formula & space group & theory & isotropic aggregate V$_S$ [km s⁻¹] & elastic Debye temperature θ$_D$ [K] \\
\hline
Mg4TeSe3 & Cm & PET-OMAD-S (machine-learned potential) & 1.909 & 211.4 \\